Computed values

amorphous Si3N4, Ag on Si's site | hybrid DFT (HSE06) (remark: this method failed its lab check in oxides; a learned potential made the glass) | CTL standard deviation across sites, (0/-1), relative to E_VBM: 0.34 eV | CTL standard deviation across sites, (-1/-2), relative to E_VBM: 0.33 eV | CTL standard deviation across sites, (-2/-3), relative to E_VBM: 0.26 eV | CTL standard deviation across sites, (0/-2), relative to E_VBM: 0.22 eV
amorphous Si₂N₂O, C-on-Si substitution (C_Si), arithmetic mean over sites | hybrid DFT (HSE06) (remark: this method missed its lab check in oxides; a learned potential made the glass; only 2 of 6 sites gave a value) | vertical charge transition level above the VBM, charge -2 to -1: 0.86 eV | vertical transition level (-2 → -1), depth below the conduction band minimum: 3.80 eV